Calculated properties

Task: estimate the harmonic transition-state theory on optB88-vdW//rev-vdW-DF2 result for the reaction chd* → cyclo[CH2CHCHCHCHCH]* + H* on Rh(111) precovered with 1.9 (MeCp) per nm² (1.57 nm² cell, chd: 1,3-cyclohexadiene) (remark: the same calculation in rev-vdW-DF2 missed its lab check on clean surfaces' barriers; the saddle is mainly another motion than the bond's breaking; may be too fast, as any rise to the separated fragments isn't counted).
Answer: log10 of the forward rate constant in s⁻¹ (200 °C) 8.8, log10 of the forward rate constant in s⁻¹ (300 °C) 9.6 and log10 of the forward rate constant in s⁻¹ (400 °C) 10.1